At the GLLB-SC level, ordered ZnS0.75Te0.25 (space group Cm) (at 6 GPa) (remark: doubtful) shows an orientationally averaged effective hole mass (harmonic average) of 0.377 m₀.
According to PW91, ordered PbZr0.5Hf0.5O3 (space group I4mm) has an orientationally averaged effective hole mass (harmonic average) of 0.614 m₀.